DFT results

We ran r²SCAN on AuRu(PO4)2 (P-1) and found that its Au-projected spin moment magnitude from a calculation with spin-orbit coupling is 0.39 μB and its Ru-projected spin moment magnitude from a calculation with spin-orbit coupling is 1.13 μB.
When Zn3PtMg (P2_1/m, no. 11) is calculated with r²SCAN, the single-crystal elastic constant C44 is 38.5 GPa, the single-crystal elastic constant C55 is 38.7 GPa, the single-crystal elastic constant C66 is 50.4 GPa, the single-crystal elastic constant C15 is -0.2 GPa, the single-crystal elastic constant C25 is -8.3 GPa and the single-crystal elastic constant C35 is 19.8 GPa.
When HfCo2Zn (Fm-3m) is calculated with r²SCAN, the Drude plasma frequency is 3.36 eV, the square root of the mean-square Fermi velocity is 3.68 ×10⁵ m/s and the ρ_0 × λ is 17.9 ×10⁻¹⁶ Ω m².
We ran r²SCAN on CoRu3Al4 (I4/mmm) and found that its Co 3d orbital occupancy per atom is 8.0, its centre of gravity of the occupied Co 3d states with respect to the Fermi energy is -1.45 eV, its Ru 4d orbital occupancy per atom is 7.6, its centre of gravity of the occupied Ru 4d states with respect to the Fermi energy is -2.19 eV, its Al 3p orbital occupancy per atom is 2.0 and its centre of gravity of the occupied Al 3p states with respect to the Fermi energy is -3.78 eV.